Q: What does LDA give for a neutral Mg vacancy (next to 10 Mg and 2 Nb) in Mg14NbBi in P-6m2 (48-atom cell)?
A: The density of states within about 0.4 eV of the Fermi level is 0.514 states/eV per atom.

Q: What does HSE06 give for Au6InSb in Pmm2, No. 25?
A: The density of states within about 0.4 eV of the Fermi level is 0.229 states/eV per atom.

Task: estimate the HSE06 result for Ti6CoSb2 in P-62m.
Answer: density of states within about 0.4 eV of the Fermi level 0.636 states/eV per atom

Q: What does r2SCAN give for Mg5Ag2Zn in Pbam, No. 55?
A: The density of states within about 0.4 eV of the Fermi level is 0.279 states/eV per atom.